{"compound": "ZnPt₃O₆", "space_group": "Cmmm, #65", "system": "under uniaxial strain of +1.5% in the [100] direction", "method": "DFT (r2SCAN)", "longest distance from O to its first shell of neighbours [Å]": 2.176, "mean transverse strain [%]": -0.423}
{"compound": "MgLa₃", "space_group": "Pm-3m, #221", "method": "DFT-PBEsol", "remark": "doubtful", "density of states within about 0.2 eV of the Fermi level [states/eV per atom]": 1.284, "mean Fermi velocity [10⁵ m/s]": 3.326}
{"compound": "ordered In₀.₅Al₀.₅P₀.₅As₀.₅", "space_group": "Pmm2, #25", "method": "HSE06@PBE", "theoretical band gap [eV]": 1.58}
{"compound": "WNbN₂I₂", "space_group": "Cm, #8", "method": "PBE+D3(BJ)", "volume [Å³/atom]": 18.1}
{"compound": "NbS₂", "space_group": "P-3m1, #164", "method": "PET-MAD-S 1.6 (machine-learned potential)", "remark": "doubtful: it includes the strain energy of another functional's geometry", "formation energy [eV/atom]": -1.18, "expt.": "NbS2 (phase not stated): formation enthalpy = -1.23 eV/atom (298.15 K)"}
{"compound": "ordered YIn₀.₅Ga₀.₅O₃", "space_group": "P-6m2, #187", "method": "HSE06@PBE", "theoretical smallest direct gap [eV]": 4.242}
{"compound": "ordered Mg₀.₅Zn₀.₅Te", "space_group": "P1, #1", "system": "Cm-ordered, unlike-pair fraction 58%", "method": "HSE03", "theoretical band gap [eV]": 2.26}
{"compound": "In5Al3N8", "space_group": "P3m1", "method": "DFT-PBE", "hole mass (harmonic mean over directions) [m_e]": 0.272}